HSE06-D3(BJ)//r²SCAN+rVV10 predicts that the reaction H* → H(g) (desorption of a radical) at a surface C atom on H-passivated diamond(110) (1.07 nm² cell) (remark: not checked against measurements) has an E$_{des}$ of 4.27 eV.

r²SCAN+rVV10 predicts that the reaction Al(CH3)2* → AlCH3* + CH3(g) (desorption of a radical) at a surface As atom on otherwise unpassivated GaAs(110) surface (1.35 nm² cell) (remark: not checked against measurements) has an E$_{des}$ of 2.96 eV.